Calculated properties

Q: What does PBEsol give for BePb₄SSe₄ [R3m, #160] (remark: without LO-TO splitting)?
A: The top zone-centre optical mode is 391 cm^-1.

Task: estimate the PBEsol result for InAlPAs [Pmm2, #25] (+3% isotropic strain within the (001) plane).
Answer: average volume per atom 24.6 A^3/atom

Q: What does PBEsol give for lead polonide (PbPo) [F-43m, #216]?
A: The E_f is 0.03 eV atom⁻¹.

Q: What does SCAN+rVV10 give for titanium ditelluride (TiTe₂) [I4/mmm, #139]?
A: The E_f is -0.33 eV atom⁻¹.
In experiments on TiTe2 (P-3m1), the formation enthalpy is -50.9 kcal/mol.